Computed values

Within r2SCAN, an O atom (bonded to 3 Ga at 1.84 to 1.93 Å) in a-In–Ga–Zn–O with cation ratio In:Ga:Zn = 1:4:1 (quenched structure 8, no defects) (remark: such values missed their lab check; a learned potential made the glass) is found to have a C_Q (e²qQ/h) of ¹⁷O of 5.77 MHz and an EFG asymmetry parameter η of 0.43. Within HSE06 on r2SCAN geometries, an O atom (bonded to 1 In and 2 Ga at 1.88 to 2.17 Å) in amorphous indium-gallium oxide (1:5 In:Ga) (quenched structure 8, no defects) (remark: such values missed their lab check; a learned potential made the glass; the sign means little, as η is near 1) is found to have a C_Q (e²qQ/h) of ¹⁷O of -3.19 MHz.